First-principles data

| Crystal | Theory | Remark | Thermochemical threshold energy at 0 K [eV] |
|---|---|---|---|
| the gas-phase dissociative ionization e⁻ + VCl3(SMe) → VCl3 + SMe⁺ (rearranged) + 2 e⁻ | r2SCAN-D4//ωB97X-D3(BJ) | not checked against measurements | 10.61 |
| gas-phase ion-pair formation e⁻ + BH(NMe2) → BH⁻ + NMe2⁺ (rearranged) + e⁻ | CCSD(T)//ωB97X-D3(BJ) | not checked against measurements | 10.18 |